Relaxed structures from a DFT study of B on Si's site at the Si core of the Frank partial of vacancy type in SiC (P63mc)

They can include metastable forms and reference structures, such as a clean host or a free molecule. Learned potentials proposed many of the starting structures, and made any amorphous part.

The defect in the dipole's cell (BC360Si359, charge +1), relaxed in r2SCAN:
720
Lattice="15.9459 -19.0004 0.0069 16.0182 19.0004 0.1043 0 0 12.3107" pbc="T T T"
C 15.934 -9.076 0.032
Si 19.471 -8.433 0.049
C 21.252 -8.992 0.052
C 14.196 -6.49 0.051
C 19.484 -6.542 0.073
Si 15.981 -5.931 0.069
Si 21.235 -5.859 0.074
C 16.033 -4.06 0.105
C 21.268 -3.988 0.102
C 10.711 -3.708 0.067
Si 17.794 -3.437 0.111
Si 12.55 -3.336 0.104
Si 22.997 -3.279 0.076
C 8.99 2.866 0.12
Si 21.247 3.988 0.146
C 10.688 5.608 0.117
Si 7.116 5.747 0.066
C 21.275 5.848 0.106
C 16.01 5.933 0.124
Si 12.457 6.377 0.119
Si 17.77 6.572 0.116
C 7.125 7.657 0.064
C 12.466 8.259 0.097
C 17.767 8.465 0.091
Si 10.658 8.681 0.087
Si 15.991 9.08 0.091
C 10.659 10.571 0.065
C 17.877 -1.564 0.151
C 12.694 -1.511 0.187
C 23.225 -1.385 0.16
Si 10.983 -0.87 0.236
Si 16.134 -0.934 0.161
Si 21.363 -0.915 0.167
C 16.129 0.931 0.194
Si 14.391 1.552 0.208
Si 19.539 1.551 0.22
C 14.295 3.412 0.163
C 19.492 3.42 0.156
Si 10.734 3.746 0.155
Si 16.032 4.058 0.154
C 11.045 0.919 0.295
C 21.279 0.911 0.301
Si 9.225 1.024 0.399
Si 6.357 0.231 1.222
C 4.493 -0.356 1.344
C 8 -3.317 1.406
C 2.628 -2.9 1.443
Si 4.459 -2.305 1.417
Si 0.792 0.326 1.424
C 25.159 0.252 1.36
C 16.781 -16.753 1.468
C 18.616 -14.2 1.519
C 13.22 -14.058 1.5
Si 15.023 -13.498 1.512
Si 20.405 -13.518 1.547
C 15.036 -11.578 1.542
C 9.728 -11.109 1.518
Si 13.281 -10.829 1.536
C 7.944 -8.39 1.501
Si 11.512 -8.15 1.538
C 6.165 -5.674 1.476
Si 7.971 -5.224 1.462
B 23.909 -0.887 1.533
C 30.893 -0.306 1.536
Si 27.137 0.464 1.484
C 6.349 2.287 1.479
Si 2.665 2.878 1.468
C 20.4 -11.586 1.574
Si 18.605 -10.996 1.561
C 18.598 -9.094 1.581
C 13.264 -8.936 1.555
C 23.922 -8.743 1.601
Si 16.827 -8.458 1.577
Si 22.115 -8.304 1.596
C 16.845 -6.568 1.604
C 22.119 -6.427 1.61
C 11.52 -6.268 1.557
Si 18.608 -5.936 1.614
Si 13.339 -5.833 1.592
Si 23.861 -5.72 1.6
C 18.648 -4.063 1.643
C 13.4 -3.984 1.639
C 23.866 -3.872 1.597
Si 20.392 -3.403 1.642
Si 25.535 -3.139 1.589
Si 9.819 -3.011 1.61
C 29.107 -2.924 1.565
C 27.334 2.47 1.562
Si 29.17 3.001 1.574
Si 8.038 3.308 1.632
Si 23.874 3.781 1.58
C 8.028 5.221 1.618
C 23.931 5.63 1.589
Si 25.751 5.991 1.601
Si 9.776 6.098 1.647
Si 20.414 6.508 1.643
C 9.795 7.986 1.629
Si 7.979 8.373 1.606
C 15.121 8.427 1.634
C 20.417 8.39 1.621
Si 23.994 8.72 1.608
Si 13.328 8.943 1.631
Si 18.655 9.078 1.625
C 13.316 10.849 1.608
C 18.641 10.977 1.606
Si 11.509 11.296 1.602
Si 22.202 11.415 1.602
Si 16.859 11.635 1.604
C 11.488 13.229 1.589
C 16.841 13.558 1.582
Si 13.223 14.098 1.58
Si 18.641 14.175 1.575
Si 14.979 16.759 1.553
Si 15.183 -3.418 1.65
C 15.281 -1.553 1.698
C 20.489 -1.543 1.685
Si 13.552 -0.915 1.724
Si 18.727 -0.934 1.695
Si 16.959 1.564 1.732
C 11.68 3.323 1.706
C 16.896 3.44 1.696
C 22.087 3.356 1.691
Si 13.41 3.992 1.697
Si 18.641 4.056 1.691
C 13.371 5.845 1.663
C 18.641 5.931 1.658
Si 15.125 6.538 1.659
C 9.952 -1.179 1.804
C 13.571 0.928 1.757
C 18.7 0.928 1.751
Si 11.83 1.508 1.808
Si 22.157 1.516 1.877
C 8.766 -0.068 2.046
C 7.283 -0.558 2.611
Si 24.474 1.215 2.83
Si 7.182 -2.51 2.9
Si 3.568 0.307 2.916
C 14.036 -16.698 3.004
Si 15.872 -16.099 3.012
C 15.91 -14.176 3.046
Si 12.375 -13.309 3.044
Si 8.846 -7.851 3.04
C 8.833 -5.951 3.018
Si 5.314 -4.947 3.007
C 5.346 -3.003 2.967
C 23.233 -1.381 2.981
C 1.719 -0.324 2.953
C 28.058 -0.281 3.044
C 3.586 2.238 2.998
Si 5.405 2.909 3.026
Si 17.71 -13.557 3.061
C 17.715 -11.637 3.092
C 12.379 -11.394 3.07
Si 15.939 -10.973 3.086
Si 21.262 -10.884 3.121
Si 10.634 -10.575 3.059
C 15.934 -9.076 3.108
C 21.252 -8.992 3.129
C 10.599 -8.682 3.07
Si 14.176 -8.369 3.1
Si 19.472 -8.433 3.126
Si 24.792 -8.046 3.143
C 14.196 -6.49 3.128
C 19.484 -6.541 3.149
C 24.789 -6.166 3.139
Si 15.981 -5.931 3.146
Si 10.661 -5.572 3.095
Si 26.504 -5.294 3.136
C 10.711 -3.708 3.145
Si 23 -3.279 3.12
C 26.47 -3.264 3.123
Si 28.179 -2.3 3.1
Si 29.965 0.357 3.072
C 24.692 3.052 3.085
Si 26.534 3.302 3.11
C 5.382 4.873 3.079
C 26.594 5.228 3.135
Si 7.116 5.747 3.144
Si 23.074 6.323 3.138
C 7.125 7.657 3.143
C 23.076 8.199 3.145
C 10.659 10.571 3.143
C 21.304 10.846 3.143
C 15.972 10.985 3.147
Si 14.175 11.557 3.142
Si 19.539 11.587 3.141
C 14.144 13.5 3.121
C 19.528 13.508 3.119
Si 15.932 14.191 3.117
C 15.903 16.119 3.095
Si 17.731 16.753 3.083
Si 21.236 -5.858 3.153
C 16.033 -4.06 3.183
C 21.269 -3.987 3.165
Si 17.794 -3.437 3.188
Si 12.55 -3.336 3.182
C 17.876 -1.564 3.228
Si 16.134 -0.934 3.24
Si 21.37 -0.914 3.212
C 8.99 2.866 3.198
C 14.295 3.412 3.241
C 19.493 3.419 3.235
Si 10.734 3.747 3.232
Si 21.246 3.99 3.226
Si 16.032 4.058 3.232
C 10.688 5.608 3.194
C 21.275 5.849 3.184
C 16.01 5.933 3.202
Si 12.457 6.377 3.197
Si 17.77 6.572 3.193
C 12.466 8.259 3.175
C 17.767 8.465 3.169
Si 10.658 8.681 3.165
Si 21.321 8.955 3.156
Si 15.991 9.08 3.169
C 12.694 -1.511 3.265
Si 10.983 -0.87 3.314
C 16.129 0.931 3.271
Si 19.541 1.55 3.3
Si 14.391 1.552 3.286
C 11.045 0.919 3.373
C 21.282 0.909 3.38
Si 9.225 1.024 3.476
Si 6.357 0.231 4.3
C 4.493 -0.356 4.421
C 25.271 0.461 4.431
C 16.781 -16.753 4.545
Si 7.971 -5.224 4.539
C 8 -3.317 4.484
C 2.628 -2.9 4.521
Si 4.459 -2.305 4.495
Si 0.792 0.326 4.501
Si 2.664 2.879 4.545
C 18.616 -14.199 4.596
C 13.231 -14.042 4.577
Si 15.029 -13.49 4.59
Si 20.405 -13.517 4.625
C 15.04 -11.572 4.62
C 9.729 -11.106 4.595
Si 18.605 -10.996 4.638
Si 13.283 -10.826 4.613
C 13.264 -8.934 4.631
C 7.944 -8.389 4.578
Si 11.512 -8.15 4.616
C 11.52 -6.267 4.634
C 6.165 -5.674 4.554
C 29.106 -2.927 4.641
Si 24.231 -1.081 4.579
C 30.893 -0.306 4.614
Si 27.193 0.532 4.562
C 6.349 2.287 4.557
C 27.366 2.514 4.64
Si 14.976 16.759 4.632
C 20.4 -11.586 4.651
C 18.598 -9.095 4.658
C 23.922 -8.742 4.679
Si 16.828 -8.458 4.654
Si 22.114 -8.303 4.674
C 16.845 -6.568 4.681
C 22.116 -6.432 4.688
Si 18.609 -5.936 4.691
Si 13.339 -5.833 4.669
Si 23.853 -5.699 4.68
C 18.653 -4.062 4.718
C 13.4 -3.984 4.716
C 23.838 -3.871 4.665
Si 15.183 -3.418 4.728
Si 20.401 -3.404 4.717
Si 9.819 -3.011 4.688
Si 25.482 -2.958 4.687
Si 29.187 3.025 4.653
Si 8.038 3.308 4.71
Si 23.876 3.786 4.652
C 8.028 5.221 4.696
C 23.933 5.634 4.662
C 13.371 5.845 4.741
C 18.641 5.932 4.736
Si 25.752 5.996 4.678
Si 9.776 6.098 4.725
Si 15.125 6.539 4.736
Si 20.415 6.509 4.721
C 9.795 7.986 4.706
Si 7.979 8.375 4.684
C 15.121 8.427 4.712
C 20.417 8.39 4.699
Si 23.994 8.721 4.685
Si 13.327 8.945 4.709
Si 18.655 9.078 4.703
C 13.315 10.851 4.685
C 18.64 10.977 4.684
Si 11.508 11.302 4.679
Si 22.202 11.415 4.679
Si 16.858 11.635 4.681
C 11.49 13.237 4.663
C 16.84 13.558 4.66
Si 13.222 14.099 4.657
Si 18.64 14.175 4.653
C 15.281 -1.553 4.776
C 20.51 -1.544 4.751
Si 13.552 -0.915 4.802
Si 18.739 -0.936 4.766
C 13.571 0.928 4.835
C 18.7 0.927 4.828
Si 16.96 1.563 4.809
C 11.68 3.323 4.784
C 16.897 3.439 4.774
C 22.09 3.355 4.768
Si 13.41 3.992 4.775
Si 18.641 4.056 4.769
C 9.952 -1.179 4.882
Si 11.83 1.508 4.886
Si 22.169 1.513 4.959
C 8.766 -0.068 5.124
C 7.283 -0.558 5.688
Si 24.483 1.275 5.912
C 5.346 -3.003 6.045
Si 7.182 -2.51 5.978
C 1.719 -0.324 6.03
Si 3.568 0.307 5.994
C 14.041 -16.692 6.082
Si 15.875 -16.097 6.09
C 15.912 -14.173 6.124
Si 17.712 -13.555 6.139
Si 12.381 -13.299 6.121
C 12.382 -11.387 6.148
Si 10.636 -10.572 6.137
C 10.599 -8.68 6.148
Si 8.846 -7.851 6.118
C 8.833 -5.951 6.096
Si 5.314 -4.947 6.085
C 28.062 -0.269 6.119
C 3.586 2.238 6.076
Si 5.405 2.909 6.104
C 17.716 -11.636 6.17
Si 15.941 -10.97 6.164
Si 21.262 -10.884 6.199
C 15.935 -9.075 6.186
C 21.251 -8.993 6.207
Si 14.177 -8.368 6.178
Si 19.47 -8.434 6.204
Si 24.794 -8.034 6.218
C 14.197 -6.489 6.205
C 19.48 -6.545 6.227
C 24.794 -6.155 6.213
Si 15.982 -5.931 6.223
Si 21.231 -5.864 6.231
Si 10.662 -5.572 6.173
Si 26.514 -5.257 6.216
C 21.254 -3.998 6.249
C 10.711 -3.708 6.223
Si 22.985 -3.306 6.213
C 26.49 -3.327 6.205
Si 28.161 -2.321 6.179
C 23.158 -1.413 6.168
Si 29.965 0.359 6.151
C 24.699 3.09 6.172
Si 26.545 3.324 6.189
C 5.382 4.874 6.157
C 26.601 5.243 6.213
Si 7.116 5.747 6.222
Si 23.075 6.325 6.216
C 7.126 7.658 6.22
C 23.077 8.2 6.223
C 17.767 8.465 6.246
Si 10.658 8.685 6.242
Si 21.322 8.955 6.233
Si 15.991 9.081 6.247
C 10.659 10.574 6.22
C 21.303 10.846 6.221
C 15.972 10.985 6.224
Si 14.174 11.557 6.221
Si 19.539 11.587 6.219
C 14.143 13.5 6.199
C 19.528 13.508 6.197
Si 15.93 14.191 6.195
C 15.902 16.119 6.173
Si 17.73 16.753 6.161
C 16.035 -4.059 6.259
Si 17.798 -3.437 6.265
Si 12.551 -3.336 6.26
C 17.883 -1.564 6.303
C 12.695 -1.511 6.343
Si 16.138 -0.934 6.315
Si 21.36 -0.91 6.304
C 16.129 0.93 6.348
C 8.99 2.866 6.275
C 14.295 3.412 6.319
C 19.493 3.422 6.312
Si 10.734 3.747 6.31
Si 21.248 3.99 6.303
Si 16.032 4.058 6.309
C 10.688 5.608 6.272
C 21.276 5.849 6.262
C 16.01 5.933 6.279
Si 12.456 6.377 6.275
Si 17.77 6.573 6.271
C 12.465 8.259 6.252
Si 10.983 -0.87 6.392
Si 14.391 1.551 6.363
Si 19.54 1.553 6.378
C 11.046 0.919 6.45
C 21.277 0.916 6.457
Si 9.225 1.024 6.554
Si 6.357 0.232 7.378
C 4.493 -0.356 7.499
C 25.262 0.462 7.501
C 16.783 -16.752 7.623
C 6.165 -5.674 7.631
Si 7.971 -5.224 7.617
C 8 -3.317 7.561
C 2.627 -2.9 7.598
Si 4.458 -2.305 7.572
Si 0.792 0.326 7.579
Si 27.189 0.535 7.635
C 6.349 2.287 7.634
Si 2.665 2.879 7.624
C 18.617 -14.199 7.675
C 13.233 -14.039 7.655
Si 15.031 -13.488 7.667
Si 20.405 -13.517 7.703
C 15.041 -11.571 7.697
C 20.4 -11.586 7.729
C 9.73 -11.102 7.673
Si 18.606 -10.996 7.717
Si 13.285 -10.824 7.691
C 18.597 -9.095 7.736
C 13.265 -8.932 7.71
Si 16.828 -8.458 7.732
C 7.944 -8.39 7.657
Si 11.513 -8.149 7.694
C 11.52 -6.267 7.712
Si 13.34 -5.833 7.747
Si 25.491 -2.965 7.747
C 29.107 -2.929 7.721
Si 24.228 -1.093 7.692
C 30.894 -0.305 7.692
C 27.367 2.519 7.717
Si 29.189 3.027 7.73
Si 23.878 3.799 7.734
C 23.933 5.643 7.744
C 11.492 13.223 7.744
C 16.839 13.558 7.738
Si 13.217 14.095 7.736
Si 18.639 14.175 7.731
Si 14.974 16.759 7.709
C 23.923 -8.739 7.756
Si 22.115 -8.304 7.751
C 16.844 -6.568 7.759
C 22.116 -6.434 7.766
Si 18.608 -5.937 7.769
Si 23.858 -5.702 7.756
C 18.649 -4.064 7.798
C 13.402 -3.983 7.794
C 23.839 -3.88 7.754
Si 15.186 -3.418 7.805
Si 20.395 -3.404 7.797
Si 9.819 -3.011 7.765
C 20.497 -1.544 7.838
Si 18.735 -0.935 7.849
Si 8.039 3.308 7.788
C 22.093 3.357 7.846
Si 18.641 4.057 7.847
C 8.029 5.221 7.774
C 13.371 5.845 7.819
C 18.641 5.933 7.814
Si 25.754 6.001 7.756
Si 9.776 6.099 7.802
Si 15.125 6.539 7.814
Si 20.416 6.508 7.799
C 9.796 7.987 7.784
Si 7.98 8.377 7.761
C 15.121 8.426 7.79
C 20.418 8.39 7.777
Si 23.994 8.72 7.764
Si 13.328 8.945 7.787
Si 18.655 9.078 7.781
C 13.317 10.848 7.763
C 18.64 10.977 7.761
Si 11.51 11.304 7.757
Si 22.202 11.415 7.757
Si 16.858 11.635 7.759
C 15.285 -1.553 7.854
Si 13.555 -0.915 7.88
C 13.572 0.927 7.912
C 18.697 0.928 7.905
Si 16.959 1.563 7.887
C 11.68 3.323 7.861
C 16.896 3.44 7.852
Si 13.41 3.992 7.852
C 9.952 -1.179 7.96
Si 11.831 1.507 7.964
Si 22.166 1.515 8.036
C 8.766 -0.068 8.202
C 7.283 -0.558 8.766
Si 24.481 1.274 8.987
C 5.346 -3.003 9.122
Si 7.182 -2.51 9.055
C 1.718 -0.323 9.108
Si 3.568 0.307 9.072
C 14.041 -16.692 9.159
Si 15.874 -16.097 9.168
C 15.912 -14.173 9.202
Si 17.712 -13.555 9.217
Si 12.381 -13.299 9.198
C 17.716 -11.636 9.249
C 12.382 -11.387 9.225
Si 15.941 -10.97 9.242
Si 10.636 -10.572 9.216
C 10.599 -8.681 9.226
Si 8.846 -7.851 9.195
C 8.833 -5.951 9.174
Si 5.314 -4.947 9.162
C 28.062 -0.269 9.194
Si 29.965 0.359 9.227
C 3.586 2.239 9.154
Si 5.405 2.909 9.182
C 5.382 4.874 9.235
Si 17.73 16.753 9.239
Si 21.262 -10.884 9.277
C 15.935 -9.075 9.264
C 21.251 -8.993 9.285
Si 14.177 -8.368 9.257
Si 19.47 -8.434 9.282
Si 24.794 -8.033 9.297
C 14.197 -6.49 9.284
C 19.48 -6.545 9.305
C 24.794 -6.155 9.297
Si 15.982 -5.931 9.302
Si 21.231 -5.864 9.306
Si 10.662 -5.572 9.251
Si 26.514 -5.257 9.286
C 16.035 -4.059 9.339
C 21.254 -3.997 9.328
C 10.711 -3.708 9.3
Si 17.798 -3.437 9.344
Si 12.551 -3.336 9.337
Si 22.984 -3.306 9.293
C 26.489 -3.327 9.284
Si 28.16 -2.321 9.254
C 23.157 -1.412 9.286
C 24.699 3.088 9.252
Si 26.545 3.323 9.267
C 26.601 5.242 9.29
C 10.688 5.608 9.349
Si 7.116 5.747 9.299
C 21.276 5.848 9.341
Si 23.076 6.322 9.298
Si 17.77 6.573 9.349
C 7.126 7.658 9.297
C 23.078 8.198 9.303
C 12.465 8.259 9.33
C 17.767 8.465 9.324
Si 10.658 8.686 9.32
Si 21.322 8.955 9.312
Si 15.991 9.081 9.324
C 10.659 10.574 9.299
C 21.304 10.846 9.299
C 15.972 10.985 9.302
Si 14.174 11.557 9.297
Si 19.539 11.587 9.296
C 14.143 13.5 9.279
C 19.528 13.508 9.274
Si 15.93 14.191 9.273
C 15.902 16.119 9.251
C 17.884 -1.564 9.386
C 12.695 -1.511 9.42
Si 16.138 -0.934 9.396
Si 21.359 -0.91 9.384
C 16.129 0.931 9.427
Si 14.391 1.551 9.441
C 8.99 2.866 9.353
C 14.295 3.412 9.396
C 19.492 3.422 9.39
Si 10.734 3.747 9.387
Si 21.249 3.989 9.381
Si 16.032 4.058 9.387
C 16.01 5.933 9.357
Si 12.456 6.377 9.353
Si 10.983 -0.87 9.469
C 11.046 0.919 9.528
C 21.272 0.916 9.532
Si 19.537 1.553 9.453
Si 9.225 1.024 9.631
Si 6.357 0.231 10.455
C 8 -3.317 10.639
Si 4.459 -2.305 10.65
C 4.493 -0.356 10.577
C 25.272 0.458 10.571
C 16.781 -16.753 10.702
C 13.231 -14.042 10.732
Si 15.029 -13.49 10.745
C 7.944 -8.39 10.734
C 6.165 -5.674 10.709
Si 7.971 -5.224 10.695
C 2.628 -2.9 10.676
Si 0.791 0.326 10.657
Si 27.191 0.532 10.708
C 6.349 2.287 10.712
Si 2.664 2.879 10.702
C 18.616 -14.199 10.753
Si 20.405 -13.517 10.781
C 15.04 -11.572 10.775
C 20.4 -11.586 10.807
C 9.729 -11.107 10.751
Si 18.605 -10.996 10.795
Si 13.283 -10.827 10.77
C 18.598 -9.095 10.815
C 13.264 -8.934 10.788
C 23.922 -8.743 10.833
Si 16.828 -8.458 10.811
Si 22.114 -8.303 10.828
Si 11.512 -8.15 10.772
C 16.845 -6.568 10.838
C 22.115 -6.432 10.844
C 11.52 -6.267 10.79
Si 18.609 -5.936 10.848
Si 13.339 -5.833 10.825
Si 23.852 -5.698 10.833
C 23.835 -3.869 10.843
Si 9.819 -3.011 10.843
Si 25.481 -2.958 10.807
C 29.106 -2.927 10.801
Si 24.229 -1.081 10.805
C 30.891 -0.305 10.77
C 27.366 2.514 10.794
Si 29.187 3.025 10.806
Si 23.877 3.779 10.817
C 23.934 5.629 10.827
Si 25.753 5.994 10.835
Si 7.979 8.374 10.838
Si 23.994 8.72 10.842
C 13.315 10.85 10.841
C 18.641 10.977 10.839
Si 11.508 11.302 10.836
Si 22.202 11.415 10.835
Si 16.858 11.635 10.836
C 11.49 13.237 10.826
C 16.84 13.558 10.815
Si 13.222 14.099 10.815
Si 18.64 14.175 10.808
Si 14.976 16.759 10.786
C 18.653 -4.062 10.878
C 13.4 -3.984 10.872
Si 15.184 -3.418 10.883
Si 20.401 -3.404 10.878
C 15.282 -1.553 10.931
C 20.511 -1.544 10.925
Si 18.739 -0.936 10.931
Si 8.038 3.308 10.865
C 11.68 3.323 10.939
C 16.896 3.439 10.929
C 22.091 3.351 10.924
Si 13.41 3.992 10.93
Si 18.641 4.057 10.924
C 8.028 5.221 10.851
C 13.371 5.845 10.896
C 18.641 5.932 10.892
Si 9.776 6.098 10.88
Si 15.124 6.539 10.891
Si 20.415 6.508 10.877
C 9.795 7.986 10.861
C 15.121 8.427 10.867
C 20.417 8.39 10.855
Si 13.327 8.945 10.864
Si 18.655 9.078 10.858
C 9.953 -1.179 11.037
Si 13.553 -0.915 10.957
C 13.571 0.928 10.99
C 18.699 0.927 10.984
Si 11.83 1.508 11.041
Si 16.959 1.563 10.965
Si 22.165 1.506 11.106
C 8.766 -0.068 11.279
C 7.283 -0.558 11.844
Si 7.182 -2.51 12.133
Si 3.568 0.307 12.149
Si 24.466 1.217 12.067
C 14.035 -16.697 12.237
Si 15.872 -16.099 12.246
Si 5.314 -4.947 12.24
C 5.346 -3.003 12.2
C 1.718 -0.324 12.186
C 3.586 2.238 12.232
C 15.91 -14.175 12.28
Si 17.71 -13.557 12.295
Si 12.375 -13.309 12.276
C 17.715 -11.637 12.326
C 12.379 -11.394 12.303
Si 15.939 -10.973 12.32
Si 10.634 -10.575 12.293
C 10.599 -8.683 12.304
Si 14.176 -8.369 12.334
Si 8.846 -7.851 12.273
C 8.833 -5.951 12.252
Si 10.661 -5.572 12.328
Si 28.178 -2.3 12.331
C 28.053 -0.278 12.273
Si 29.963 0.359 12.307
Si 5.405 2.909 12.259
C 24.692 3.043 12.344
Si 26.535 3.3 12.346
C 5.382 4.873 12.313
C 15.903 16.119 12.328
Si 17.731 16.753 12.316
Si 21.262 -10.884 12.355
Si 24.792 -8.046 12.371
C 24.789 -6.166 12.371
Si 26.504 -5.295 12.366
C 26.47 -3.266 12.363
C 26.594 5.226 12.369
Si 23.075 6.322 12.374
C 23.077 8.197 12.379
Si 21.322 8.955 12.389
C 21.304 10.846 12.376
C 15.972 10.985 12.38
Si 14.175 11.557 12.375
Si 19.539 11.587 12.374
C 14.144 13.5 12.356
C 19.528 13.508 12.352
Si 15.932 14.191 12.351
